Formula & Symmetry & Case & Functional & Remark & Result \\
\hline
monoclinic SnHgSe$_2$ & Cm, #8 & nanosheet, 2L & PBE+D3(BJ) & doubtful & ionisation energy 5.42 eV \\
tetragonal MgCuAs(001) surface & P4/nmm, #129 & 6.2-Å-thick slab & GGA-PBE & doubtful & mean density of states in a window of roughly ±0.2 eV centred on E$_F$ 0.060 states/eV per atom \\
tetragonal NaYZnN$_2$(100) surface & I4mm, #107 & 3.5-Å-thick slab & GGA-PBE & - & work function 2.01 eV \\
MgCuSn & F-43m & Al substituting for Mg, 1 in 8 & r²SCAN & - & substitutional energy 0.33 eV \\